[PBEsol] CdAgLi2, slab cut parallel to the (110) plane, approximately 9 Å thick, with Cu on the outermost Ag sites: average distance from each atom to its closest neighbor = 2.631 angstrom, thickness d from the bottommost to the topmost atom = 6.694 angstrom, first-neighbor distance from a substitutional site to the film's host atoms = 2.519 angstrom
[PBEsol] tetragonal rutile SnO2, (100) facet, t_film = 9.5 Å: average distance from each atom to its closest neighbor = 2.041 angstrom, height difference between the highest and lowest nuclei in the film = 9.305 angstrom, minimum interatomic distance = 2.015 angstrom
[PBEsol] ZrGeO4 [Cmmm], (100) surface, 9.8 Å film: average distance from each atom to its closest neighbor = 1.907 angstrom, height difference between the highest and lowest nuclei in the film = 9.150 angstrom, minimum interatomic distance = 1.798 angstrom
[PBEsol] rhombohedral CoRh [R-3m], (11-20) facet, t_film = 6.5 Å: average distance from each atom to its closest neighbor = 2.468 angstrom, height difference between the highest and lowest nuclei in the film = 5.112 angstrom, minimum interatomic distance = 2.376 angstrom
[LDA] orthorhombic Pt2GeSi [Pmn2_1], (100) facet, t_film = 3.6 Å: average distance from each atom to its closest neighbor = 2.421 angstrom, height difference between the highest and lowest nuclei in the film = 2.963 angstrom, minimum interatomic distance = 2.385 angstrom
[PBEsol] D03 Fe3Ga [Fm-3m], (110) surface, 4.0 Å film: average distance from each atom to its closest neighbor = 2.408 angstrom, height difference between the highest and lowest nuclei in the film = 2.725 angstrom, minimum interatomic distance = 2.373 angstrom
[r²SCAN] rhombohedral ZnCuSTe [R3m], (11-20) facet, t_film = 7.6 Å: average distance from each atom to its closest neighbor = 2.306 angstrom, height difference between the highest and lowest nuclei in the film = 6.056 angstrom, minimum interatomic distance = 2.170 angstrom
[PBEsol] 2H-GaSb, (11-20) facet, t_film = 4.3 Å: average distance from each atom to its closest neighbor = 2.599 angstrom, height difference between the highest and lowest nuclei in the film = 2.716 angstrom, minimum interatomic distance = 2.599 angstrom
[PBEsol] tetragonal FeNi3 [I4/mmm], (100) facet, t_film = 3.5 Å: average distance from each atom to its closest neighbor = 2.372 angstrom, height difference between the highest and lowest nuclei in the film = 1.660 angstrom, minimum interatomic distance = 2.370 angstrom
[PBEsol] orthorhombic Ni2GeSi [Pmn2_1], (100) facet, t_film = 10.1 Å: average distance from each atom to its closest neighbor = 2.276 angstrom, height difference between the highest and lowest nuclei in the film = 8.520 angstrom, minimum interatomic distance = 2.222 angstrom
[PBE] tetragonal VTa2C3 [I4/mmm], (110) facet, t_film = 6.6 Å: average distance from each atom to its closest neighbor = 2.105 angstrom, height difference between the highest and lowest nuclei in the film = 4.563 angstrom, minimum interatomic distance = 1.969 angstrom
[PBE] w-BN [P6_3mc], (10-10) facet, t_film = 4.4 Å: average distance from each atom to its closest neighbor = 1.424 angstrom, height difference between the highest and lowest nuclei in the film = 4.042 angstrom, minimum interatomic distance = 1.424 angstrom
[PBEsol] monoclinic YCeAg2Se4 [C2/m], (100) facet, t_film = 18.5 Å: average distance from each atom to its closest neighbor = 2.737 angstrom, height difference between the highest and lowest nuclei in the film = 16.62 angstrom, minimum interatomic distance = 2.534 angstrom
[PBEsol] cubic In2Pt [Fm-3m], (111) facet, t_film = 11.0 Å: average distance from each atom to its closest neighbor = 2.736 angstrom, height difference between the highest and lowest nuclei in the film = 8.942 angstrom, minimum interatomic distance = 2.726 angstrom
[PBE] orthorhombic TaTiSi4 [F222], (110) facet, t_film = 4.2 Å: average distance from each atom to its closest neighbor = 2.519 angstrom, height difference between the highest and lowest nuclei in the film = 2.342 angstrom, minimum interatomic distance = 2.474 angstrom
[PBEsol] rhombohedral ZnMgS2 [R3m], (11-20) facet, t_film = 3.9 Å: average distance from each atom to its closest neighbor = 2.264 angstrom, height difference between the highest and lowest nuclei in the film = 2.380 angstrom, minimum interatomic distance = 2.224 angstrom
[PBE] monoclinic AgPS3 [C2/m], (110) facet, t_film = 11.3 Å: average distance from each atom to its closest neighbor = 2.142 angstrom, height difference between the highest and lowest nuclei in the film = 9.390 angstrom, minimum interatomic distance = 1.994 angstrom
[PBEsol] WMnCo2P2 [Pmn21], (100) surface, 5.3 Å film: average distance from each atom to its closest neighbor = 2.247 angstrom, height difference between the highest and lowest nuclei in the film = 3.838 angstrom, minimum interatomic distance = 2.133 angstrom
[PBE] orthorhombic Co2Rh [Immm], (010) facet, t_film = 3.6 Å: average distance from each atom to its closest neighbor = 2.402 angstrom, height difference between the highest and lowest nuclei in the film = 1.823 angstrom, minimum interatomic distance = 2.369 angstrom
[PBEsol] trigonal Si3C2Ge [P3m1], (11-20) facet, t_film = 8.1 Å: average distance from each atom to its closest neighbor = 1.932 angstrom, height difference between the highest and lowest nuclei in the film = 8.054 angstrom, minimum interatomic distance = 1.363 angstrom
[PBEsol] tetragonal GaTlTe2 [I4/mcm], (101) facet, t_film = 10.5 Å: average distance from each atom to its closest neighbor = 2.757 angstrom, height difference between the highest and lowest nuclei in the film = 8.936 angstrom, minimum interatomic distance = 2.478 angstrom
[PBE+D3(BJ)] 4H-PbI2, two-dimensional crystal, number of layers: 1: average distance from each atom to its closest neighbor = 3.245 angstrom, thickness d from the bottommost to the topmost atom = 3.812 angstrom, a-axis lattice constant = 4.550 angstrom
[PBE+D3(BJ)] monoclinic SbGaSe2Te [Cm], two-dimensional crystal, 2 ML: average distance from each atom to its closest neighbor = 2.712 angstrom, thickness d from the bottommost to the topmost atom = 15.94 angstrom, mean interlayer distance = 9.354 angstrom
[PBE+D3(BJ)] 1T-NbSe2 [P-3m1], two-dimensional crystal, number of layers: 1: average distance from each atom to its closest neighbor = 2.602 angstrom, thickness d from the bottommost to the topmost atom = 3.370 angstrom, a-axis lattice constant = 3.433 angstrom